1. C$_4$S$_6$ (P2$_1$/c), -1% equibiaxial strain in (010): r2SCAN+D3(BJ) (remark: doubtful) conduction-band effective mass 1.67 m_e
2. BaSr3SeTe3 (Amm2), -2% biaxial strain in the (010) plane: HSE06 (remark: doubtful) conduction-band effective mass 0.35 m_e
3. tetragonal AgGaS$_2$, +0.8% equibiaxial strain in (100): r2SCAN conduction-band effective mass 0.18 m_e
4. CH$_7$P$_7$O$_4$ (Pc): r2SCAN+D3(BJ) conduction-band effective mass 2.53 m_e
5. LiN$_3$ (R-3m): PBEsol conduction-band effective mass 1.62 m_e
6. In4SnTe4 (Pa-3): HSEsol conduction-band effective mass 0.10 m_e
7. RbNaAg2Se2 (C2/m): r2SCAN+D3(BJ)-ATM conduction-band effective mass 0.65 m_e
8. Ba$_3$As$_2$S$_8$ (P-3m1), +1.5% equibiaxial strain in (0001): HSE06 conduction-band effective mass 0.43 m_e